{"formula": "K2TaNbO6", "sg": "Imm2", "case": "neutral O vacancy (site 1 of 3), 30-atom cell, from the pure elements", "xc": "TM", "remark": "doubtful: it includes the strain energy of another functional's geometry", "formation energy E_f [eV]": 5.7}
{"formula": "VMoN₂", "sg": "P6̄m2", "case": "(112̄0) surface plane, 4.2-Å-thick slab", "xc": "HSE12s", "work function Φ [eV]": 4.0}
{"formula": "LiZrAu4", "sg": "F-43m", "xc": "MS0", "formation energy from the elements [eV per atom]": -0.4}
{"formula": "ordered Hf₀.₇₅Zr₀.₂₅N", "sg": "C2/c", "xc": "optB88-vdW", "calculated energy gap [eV]": 0.0}